- hexagonal MgIrP (space group P-6m2): PBEsol (remark: without LO-TO splitting) highest optical phonon frequency at Γ 415 cm⁻¹
- rhombohedral Ti2InN (space group R-3m), fixed Hf2InN cell: MACE-MPA-0 (machine-learned potential) (remark: without LO-TO splitting) highest optical phonon frequency at Γ 448 cm⁻¹
- tetragonal Ti2W2Ru (space group I4/mmm): r2SCAN (remark: without LO-TO splitting) highest optical phonon frequency at Γ 343 cm⁻¹
- monoclinic CaPN (space group P21/m): PBEsol (remark: without LO-TO splitting) highest optical phonon frequency at Γ 952 cm⁻¹